Computed values

La₂AgAl₂ (#12)
functional: r²SCAN
interband ε2 (3 eV): 8.4
interband ε2 (5 eV): 6.9

BaAl₁₁ (#141)
functional: r²SCAN
interband ε2 (0.5 eV): 244
interband ε2 (0.75 eV): 141
interband ε2 (1 eV): 95
interband ε2 (1.25 eV): 62
interband ε2 (1.5 eV): 47
interband ε2 (2 eV): 24

Cu₂Au₂In (#12)
functional: r²SCAN
interband ε2 (3 eV): 8.4
interband ε2 (5 eV): 5.3

BaMg12Au6 (R-3m)
functional: r²SCAN
interband ε2 (3 eV): 5.8
interband ε2 (5 eV): 2.6

Ba₆Pt₂Au (#162)
functional: r2SCAN+rVV10
interband ε2 (0.5 eV): 22
interband ε2 (0.75 eV): 19
interband ε2 (1 eV): 20
interband ε2 (1.25 eV): 19
interband ε2 (1.5 eV): 15
interband ε2 (2 eV): 7.4

V9Mn2 (C2/m)
functional: r²SCAN
interband ε2 (3 eV): 25
interband ε2 (5 eV): 9.7

BaAuZnGa₂ (#119)
functional: r²SCAN
interband ε2 (0.5 eV): 66
interband ε2 (0.75 eV): 33
interband ε2 (1 eV): 23
interband ε2 (1.25 eV): 21
interband ε2 (1.5 eV): 20
interband ε2 (2 eV): 20

Y2Ir2Ag (Immm)
functional: r²SCAN
interband ε2 (0.5 eV): 42
interband ε2 (0.75 eV): 29
interband ε2 (1 eV): 21
interband ε2 (1.25 eV): 24
interband ε2 (1.5 eV): 19
interband ε2 (2 eV): 16